DFT results

| Formula | Space group | Method | Result | lab value |
|---|---|---|---|---|
| monoclinic PbDyBi3Si3O13 | #4 | r2SCAN | crystal density 7.56 g/cc; energy relative to competing phases 31 meV/atom | - |
| tetragonal TiGe2O6 | #136 | r2SCAN | crystal density 5.50 g/cc; energy relative to competing phases 34 meV/atom; atomization energy per atom 5.56 eV per atom | - |
| Ca2InSb13 | Fm-3m | r²SCAN+rVV10 | crystal density 6.23 g/cc; energy relative to competing phases 160 meV/atom; atomization energy per atom 2.86 eV per atom; density of states at the Fermi level 0.51 per eV per atom | - |
| CaLaGa4 | P6/mmm | vdW-DF-cx | crystal density 5.56 g/cc; energy relative to competing phases 23 meV/atom; density of states at the Fermi level 0.48 per eV per atom | - |
| monoclinic Li2VO3 | #15 | r²SCAN+U | crystal density 3.12 g/cc; energy relative to competing phases 12 meV/atom | - |
| CsCu3S2 | P-3m1 | r2SCAN | crystal density 3.93 g/cc; energy relative to competing phases -36 meV/atom; atomization energy per atom 3.67 eV per atom | - |
| orthorhombic Mg2Ga | #58 | r2SCAN | crystal density 3.28 g/cc; energy relative to competing phases 83 meV/atom; atomization energy per atom 2.16 eV per atom; density of states at the Fermi level 0.29 per eV per atom | Mg2Ga (P-62c): density 3.25 g/cm³ (single crystal, X-ray density) |
| tetragonal La3Ag | #123 | r²SCAN+rVV10 | crystal density 6.72 g/cc; atomization energy per atom 4.10 eV per atom; density of states at the Fermi level 0.911 per eV per atom | - |
| LiLa3Al6Th4Si6O10 | R3m | r2SCAN | crystal density 5.73 g/cc; atomization energy per atom 6.06 eV per atom; density of states at the Fermi level 0.074 per eV per atom | - |
| trigonal CrGeO3 | #162 | r2SCAN | crystal density 4.61 g/cc; energy relative to competing phases 24 meV/atom; atomization energy per atom 5.19 eV per atom | - |
| cubic La4Re6O19 | #197 | r2SCAN | crystal density 8.84 g/cc; energy relative to competing phases -11 meV/atom; atomization energy per atom 6.43 eV per atom; density of states at the Fermi level 0.09 per eV per atom | - |
| cubic Ba3Bi4O12 | #229 | r²SCAN+rVV10 | crystal density 7.71 g/cc; energy relative to competing phases 21 meV/atom; atomization energy per atom 4.50 eV per atom; density of states at the Fermi level 0.08 per eV per atom | - |
| tetragonal RbNaMgSb | #129 | r2SCAN | crystal density 2.91 g/cc; energy relative to competing phases 36 meV/atom; atomization energy per atom 2.04 eV per atom; density of states at the Fermi level 0.13 per eV per atom | - |
| tetragonal K2InGaSn4 | #122 | r2SCAN | crystal density 4.99 g/cc; energy relative to competing phases 1 meV/atom; atomization energy per atom 2.76 eV per atom | - |
| rhombohedral Ba3La2Ge2Se4 | #166 | r²SCAN+rVV10 | crystal density 5.61 g/cc; energy relative to competing phases 27 meV/atom; atomization energy per atom 5.02 eV per atom; density of states at the Fermi level 0.24 per eV per atom | - |
| monoclinic TiTe3 | #11 | r²SCAN+rVV10 | crystal density 6.53 g/cc; energy relative to competing phases 42 meV/atom; atomization energy per atom 3.66 eV per atom; density of states at the Fermi level 0.34 per eV per atom | - |
| cubic CoS | #216 | r2SCAN | crystal density 4.27 g/cc; energy relative to competing phases -37 meV/atom; atomization energy per atom 4.35 eV per atom | CoS (P63/mmc): density 5.45 g/cm³ (sulfur-rich CoS1+x, x = 0.04-0.13), cohesive energy 805 kJ/mol, or 4.17 eV per atom (heats of formation) |
| tetragonal BaSiI | #82 | r2SCAN | crystal density 3.79 g/cc; energy relative to competing phases 56 meV/atom; atomization energy per atom 3.87 eV per atom | - |
| cubic Ba2Ge4Te3Se7 | #216 | r²SCAN+rVV10 | crystal density 4.98 g/cc; energy relative to competing phases 49 meV/atom; atomization energy per atom 3.70 eV per atom | - |
| orthorhombic Cd2GaAsS2 | #31 | r²SCAN+rVV10 | crystal density 4.98 g/cc; energy relative to competing phases 10 meV/atom; atomization energy per atom 3.14 eV per atom | - |
| hexagonal In2NbS2 | #194 | vdW-DF-cx | crystal density 5.97 g/cc; energy relative to competing phases -2 meV/atom; density of states at the Fermi level 0.30 per eV per atom | - |
| ZnSb2 | C2/c | r2SCAN | crystal density 5.62 g/cc; energy relative to competing phases -43 meV/atom; atomization energy per atom 2.28 eV per atom | - |
| orthorhombic POBr | #19 | r²SCAN+rVV10 | crystal density 3.11 g/cc; energy relative to competing phases 116 meV/atom; atomization energy per atom 3.70 eV per atom | - |
| monoclinic V2Mo3O14 | #5 | r²SCAN+rVV10 | crystal density 3.83 g/cc; energy relative to competing phases 85 meV/atom; atomization energy per atom 5.73 eV per atom | - |
| hexagonal ThAu2 | #191 | r2SCAN | crystal density 15.20 g/cc; energy relative to competing phases -61 meV/atom; atomization energy per atom 5.01 eV per atom; density of states at the Fermi level 0.52 per eV per atom | - |
| monoclinic MnGa2Sn | #14 | r2SCAN | crystal density 6.97 g/cc; energy relative to competing phases 142 meV/atom; atomization energy per atom 3.04 eV per atom; density of states at the Fermi level 0.37 per eV per atom | - |
| rhombohedral Mo2N | #166 | rev-vdW-DF2 | crystal density 9.53 g/cc; energy relative to competing phases 53 meV/atom; density of states at the Fermi level 0.57 per eV per atom | Mo2N (cubic, Fm-3m): density 9.46 g/cm³ (298 K) |
| ZrRhBi | F-43m | r2SCAN | crystal density 10.18 g/cc; energy relative to competing phases -233 meV/atom; atomization energy per atom 5.29 eV per atom | - |
| tetragonal Ra2ZrSi2O8 | #100 | r2SCAN | crystal density 5.83 g/cc; energy relative to competing phases 3 meV/atom; atomization energy per atom 6.41 eV per atom | - |
| monoclinic Na2ZnSnGe4 | #9 | r2SCAN | crystal density 4.86 g/cc; atomization energy per atom 2.92 eV per atom | - |
| BiInP2S6 | R3 | r2SCAN | crystal density 3.60 g/cc; energy relative to competing phases 100 meV/atom; atomization energy per atom 3.27 eV per atom | - |
| monoclinic FeVO4 | #12 | r²SCAN+U | crystal density 4.05 g/cc; energy relative to competing phases 28 meV/atom | FeVO4 (P-1): density 3.68 g/cm³ |